Simulation summary

## underdense amorphous InGaZnO₄ of density 5.53 g/cm³, In atom (bonded to 4 O and 1 H; to 5 O without the defect; 1.86 Å from the defect) at interstitial H (charge -1; as H on metal; nearest metals Zn at 1.7 Å, In at 1.9 Å, Zn at 3.0 Å, Ga at 3.3 Å and Ga at 3.5 Å)
r2SCAN meta-GGA results
remark: such values missed their lab check, which had only other elements; a learned potential made the glass; usually not the lowest form at this charge
¹¹⁵In quadrupolar coupling constant C_Q: 146 MHz
asymmetry ηQ of the quadrupole coupling tensor: 0.42